Simulation summary

| Compound | Space group | Case | Method | Remark | ¹⁴N Fermi contact hyperfine constant [MHz] | Dipolar hyperfine coupling T of ¹⁴N (A∥ = A_iso + 2T) [MHz] | ¹⁴N quadrupole coupling constant e²qQ/h [MHz] | Voronoi spin population of the atom [electrons] |
|---|---|---|---|---|---|---|---|---|
| β-Si3N4 | P6_3/m | Mg_Si–V_N complex, charge 0, spin 1/2, on the N site with 3 Si at a mean 1.73 Å, about Cs symmetry, nucleus: N with 3 Si at 1.69 to 1.76 Å, 3.76 Å from the atom with the most spin, mean of 2 alike | PBEsol on HSE06 geometries | this charge is never the stable one | 4.75 | 1.63 | -2.06 | 0.032 |